Calculated properties

crystal & space group & theory & remark & result \\
\hline
Bi₂CuMnSe₅ & Cmc2₁ & r²SCAN+rVV10 & - & ΔEf -0.43 eV atom⁻¹ \\
PbEr₂Se₄ & Pnma & HSE06 & 4f levels left out & theoretical VBM–CBM gap 2.64 eV \\
C₄H₁₂BKO₁₂Sr & P1 & r²SCAN+rVV10 & - & bulk elastic modulus 41 GPa \\
barium ruthenate & P3m1 & r²SCAN shifted to the HSE06 gap & - & RI (long-wavelength limit) 2.77; ε∞ 7.69; birefringence in the long-wavelength limit 1.410; birefringence value (Δn) at λ = 589 nm 1.229; photon energy at which the direct absorption coefficient reaches 1 μm⁻¹ 1.68 eV; theoretical absorption threshold measured from the band-gap energy 0.21 eV \\
Ni₅PdPt₆ & Immm & r2SCAN & - & magnitude of ms(Ni) with SOC 0.94 μB; magnitude of ms(Pd) with SOC 0.21 μB; magnitude of ms(Pt) with SOC 0.36 μB; total spin magnetic moment with spin-orbit coupling 6.62 μB per formula unit \\
Sr3Ni6Sb4As2 & Immm & r2SCAN & - & imaginary part of the interband dielectric function at 0.5 eV 42; imaginary part of the interband dielectric function at 0.75 eV 24; imaginary part of the interband dielectric function at 1 eV 21; imaginary part of the interband dielectric function at 1.25 eV 22; imaginary part of the interband dielectric function at 1.5 eV 17; imaginary part of the interband dielectric function at 2 eV 11 \\
C₂H₅Cl & P2₁/c & r²SCAN+rVV10 & - & minimum C–H interatomic distance 1.09 Å; minimum C–Cl interatomic distance 1.82 Å \\
BaSrSn₂Sb & Imm2 & r²SCAN+rVV10 & - & per-atom electron population of the occupied Ba(5p) states 6.0; band center ε_5p − EF of occupied Ba states -13.90 eV; per-atom electron population of the occupied Sn(5s) states 1.5; band center ε_5s − EF of occupied Sn states -7.46 eV; per-atom electron population of the occupied Sn(5p) states 3.2; band center ε_5p − EF of occupied Sn states -2.42 eV \\